First-principles data

Formula & System & Functional & Remark & Result \\
\hline
CH$_{2}$NC on Si-terminated NiSi$_{2}$(111) & - & optB88-vdW//rev-vdW-DF2 & the same calculation in rev-vdW-DF2 missed its lab check & ΔE$_{f}$ (vs. CH$_{4}$(g), NH$_{3}$(g), H$_{2}$(g)) 3.55 eV \\
adsorbed NHN on Cu(111) & - & optB88-vdW//rev-vdW-DF2 & the same calculation in rev-vdW-DF2 missed its lab check & formation energy with NH$_{3}$(g) and H$_{2}$(g) as reference states 2.78 eV \\
self-trapped holes (a peroxide at charge +2) in amorphous InGaZnO4 of low density (5.53 g/cm³) & mean over sites at the top of the valence band, Fermi level at the conduction band minimum, against the perfect film & DD-PBE0 & a learned potential made the glass; not checked against measurements, and a related check on crystals missed & charged-state formation energy (q = +2) 4.54 eV \\
fluorine substituting for oxygen in amorphous indium zinc oxide with In:Zn = 5:1 & O site originally coordinated by two Zn (1.86, 1.98 Å) and one In (2.04 Å), Fermi level at the CBM, referenced to ½F$_{2}$ and ½O$_{2}$ & DFT-HSE06 & a learned potential made the glass; not checked against measurements; one site in one model; the ion has left its site, so it's more like an interstitial near a neutral vacancy; includes a lasting rearrangement of the glass & charged-state formation energy (q = -1) -0.27 eV \\
amorphous indium gallium oxide (In:Ga = 1:1 in atomic ratio) with interstitial fluorine & mean over 3 sites with 2 Ga around the defect's anion, Fermi level at the conduction band minimum, against ½F2 & DFT-HSE06 & a learned potential made the glass; not checked against measurements & charged-state formation energy (q = -1) -2.90 eV \\
hydrogen interstitial near the heterointerface of an amorphous ZrO$_{2}$ film on amorphous SiO$_{2}$ & site in a-ZrO$_{2}$ at 4.6 Å from interface no. 1, bound to 1 O in the +1 state and to 3 Zr in the -1 state, Fermi energy at the a-ZrO$_{2}$ valence band edge, vs. H$_{2}$ molecules & DFT-r2SCAN & one site in one model; not checked against measurements & ΔH$_{f}$ (q = +1) -2.92 eV \\
interstitial O near the interface of amorphous SiO2 on amorphous InGaZnO4 & 1.7 Å into the amorphous InGaZnO4 from interface 2, bonded to 1 O at charge +2, bonded to 1 Ga + 1 In + 1 Zn at charge -2, Fermi level at the VBM of amorphous InGaZnO4, against O2 molecules & HISS & one site in one model; not converged with the cell's size; not checked against measurements & ΔH$_{f}$ (q = +2) -1.29 eV; ΔH$_{f}$ (q = -1) 4.24 eV; ΔH$_{f}$ (q = -2) 6.17 eV \\
Me-amd adsorbed on Ru(10-11) & Me-amd: N,N'-dimethylacetamidinate & r2SCAN+rVV10//rev-vdW-DF2 & the same calculation in rev-vdW-DF2 missed its lab check & ΔE$_{f}$ (vs. CH$_{4}$(g), NH$_{3}$(g), H$_{2}$(g)) 2.31 eV \\
an O vacancy in amorphous In-Zn oxide (In:Zn = 2:1) & mean over sites, Fermi level at the conduction band minimum, against ½O2 & DFT-r2SCAN & a learned potential made the glass; not checked against measurements; some of its traps are shallow in r2SCAN, and may ionise in a larger cell & charged-state formation energy (q = 0) 3.31 eV \\
cyclo[CH2CHCHCHCHCH] adsorbed on N/Ti-terminated TiN(100) & - & optB88-vdW//rev-vdW-DF2 & the same calculation in rev-vdW-DF2 missed its lab check & formation energy with CH$_{4}$(g) and H$_{2}$(g) as reference states 5.54 eV \\
interstitial fluorine in amorphous indium gallium zinc oxide (In:Ga:Zn = 3:1:2) & site where it relaxes to a fluoride ion in the -1 charge state, d(F–In) = 2.26, 2.27, 2.48 Å, E$_{F}$ = E$_{C}$, μ_F = ½E(F$_{2}$) & HISS & a learned potential made the glass; not checked against measurements; one site in one model; includes a lasting rearrangement of the glass & charged-state formation energy (q = -1) -3.26 eV \\
PO on Si-terminated TaSi$_{2}$(10-12) & - & rev-vdW-DF2 & this method missed its lab check; some starts fell apart, so it may be short-lived & ΔE$_{f}$ (vs. H$_{2}$O(g), PH$_{3}$(g), H$_{2}$(g)) -1.29 eV \\
EtCp adsorbed on Co/Si-terminated CoSi2(110) & - & optB88-vdW//rev-vdW-DF2 & the same calculation in rev-vdW-DF2 missed its lab check & formation energy with CH$_{4}$(g) and H$_{2}$(g) as reference states 6.07 eV \\
one added water molecule (whole or as two hydroxyls) in amorphous In-Zn oxide (In:Zn = 1:2) & at a site beside a void where it rests at charge 0 as two hydroxyls, with O bonded to Zn at 1.95 Å, In at 2.19 Å, Zn at 2.29 Å, and O bonded to Zn at 1.96 Å, Zn at 1.98 Å, Zn at 2.46 Å, Fermi level at the conduction band minimum, against water vapour & DD-PBE0 & a learned potential made the glass; not checked against measurements, and a related check on crystals missed; without dispersion; one site in one model & charged-state formation energy (q = 0) -0.77 eV \\
amorphous indium zinc oxide (In:Zn = 1:5 in atomic ratio) with interstitial hydrogen & 6-site average, 1 In and 2 Zn neighboring the hydroxyl O, E$_{F}$ = E$_{C}$, ½H$_{2}$ reference & DFT-HSE06 & a learned potential made the glass; not checked against measurements & charged-state formation energy (q = +1) -0.91 eV \\
SiH$_{2}$Br on Si-terminated Mo$_{3}$Si(110) & - & RPBE//rev-vdW-DF2 & the same calculation in rev-vdW-DF2 missed its lab check & ΔE$_{f}$ (vs. SiH$_{4}$(g), HBr(g), H$_{2}$(g)) -1.40 eV \\